formula, space group, method, result
NbSe2H, R3m, rVV10, Voigt–Reuss–Hill shear modulus 30.58 GPa; modulus of elasticity (Hill average) 76.86 GPa; second-order elastic constant C11 181.1 GPa; second-order elastic constant C12 55.10 GPa; second-order elastic constant C13 14.01 GPa; second-order elastic constant C33 50.39 GPa
La4SiAs2Se, P2/m, hybrid DFT (HSE06), Voigt–Reuss–Hill shear modulus 40.85 GPa; modulus of elasticity (Hill average) 101.7 GPa; Poisson's ratio (Voigt–Reuss–Hill average) 0.245
SnPbCd2K4, Amm2, PET-OMAD-S (machine-learned potential), Voigt–Reuss–Hill shear modulus 7.62 GPa; modulus of elasticity (Hill average) 19.17 GPa; highest phonon frequency at q = 0 for the cell used in the calculation 175.5 cm⁻¹; Poisson's ratio (Voigt–Reuss–Hill average) 0.257; polycrystalline longitudinal elastic wave velocity vl 2.423 km/s; S-wave velocity of the polycrystalline material 1.385 km/s
CuAg3La4, P4/mmm, PET-OMAD-S (machine-learned potential), Voigt–Reuss–Hill shear modulus 10.76 GPa; modulus of elasticity (Hill average) 30.37 GPa; second-order elastic constant C11 62.79 GPa; second-order elastic constant C12 54.21 GPa; second-order elastic constant C13 54.03 GPa; second-order elastic constant C33 63.49 GPa
NiCoRu6W8, Cmmm, SevenNet-l3i5 (machine-learned potential), Voigt–Reuss–Hill shear modulus 72.07 GPa; modulus of elasticity (Hill average) 198.7 GPa; highest phonon frequency at q = 0 for the cell used in the calculation 215.5 cm⁻¹; energy relative to the composition-weighted average of W4Ru3Co and W4Ru3Ni in their I4/mmm forms -1.356 meV/atom; Poisson's ratio (Voigt–Reuss–Hill average) 0.379; polycrystalline longitudinal elastic wave velocity vl 4.871 km/s
CoCr5, Cmmm, MEAM (force field), Voigt–Reuss–Hill shear modulus 78.20 GPa; modulus of elasticity (Hill average) 206.1 GPa; Poisson's ratio (Voigt–Reuss–Hill average) 0.318; polycrystalline longitudinal elastic wave velocity vl 6.212 km/s; S-wave velocity of the polycrystalline material 3.211 km/s; Debye temperature derived from elastic moduli 472.3 K
InAl2GaCo3, C2/m, SevenNet-l3i5 (machine-learned potential), Voigt–Reuss–Hill shear modulus 56.09 GPa; modulus of elasticity (Hill average) 149.3 GPa; highest phonon frequency at q = 0 for the cell used in the calculation 349.4 cm⁻¹; energy relative to the composition-weighted average of Co3GaAl3 and Co3GaIn3 in their R-3m forms 29.45 meV/atom; Poisson's ratio (Voigt–Reuss–Hill average) 0.331; polycrystalline longitudinal elastic wave velocity vl 5.655 km/s
RuCo3Zr4Si4, P-1, SevenNet-l3i5 (machine-learned potential), Voigt–Reuss–Hill shear modulus 67.64 GPa; modulus of elasticity (Hill average) 180.6 GPa; highest phonon frequency at q = 0 for the cell used in the calculation 388.7 cm⁻¹; energy relative to the composition-weighted average of ZrCoSi and ZrRuSi in their Cmcm forms -9.673 meV/atom; Poisson's ratio (Voigt–Reuss–Hill average) 0.335; polycrystalline longitudinal elastic wave velocity vl 6.313 km/s